Calculated properties

Task: estimate the r2SCAN+rVV10 result for the reaction Si-H + HCl → Si-Cl + H2 of one molecule with one Si-H bond in amorphous SiCN:H dielectric whose H atomic fraction is 39% (represented by Si36N22C28H54) (one site selected for low TS energy, d(Si–H) = 1.5 Å, attacked Si with 1 H, 2 N and 1 C neighbors, leaving H with 1 Si) (remark: the glass is a bond-switching model).
Answer: ΔZPE of the pre-reaction complex (vs. free molecule + bare glass) 0.06 eV, zero-point energy correction to the transition-state energy relative to the free gas and the empty glass 0.01 eV and zero-point energy correction to the energy of reaction (from the gas-phase molecule and the empty glass, with the by-product released as free gas) -0.10 eV